DFT results

We ran LAK on r2SCAN geometries on a Zn atom (neighbours O at 1.96, 1.96, 2.00, 2.14 and 2.34 Å; nearest metal Ga at 2.80 Å; 3.02 Å from the defect) at interstitial H (charge +1; as a hydroxyl; nearest metals Zn at 2.4 Å, In at 2.7 Å, Zn at 2.9 Å, Ga at 3.0 Å and Zn at 3.0 Å) in amorphous phase of InGaZnO$_{4}$ (3 K/ps quench) (remark: such values missed their lab check; a learned potential made the glass; includes a lasting rearrangement of the glass; the sign means little, as η is near 1) and found that its quadrupole coupling C_Q of ⁶⁷Zn is -21.0 MHz and its field-gradient asymmetry η is 0.93.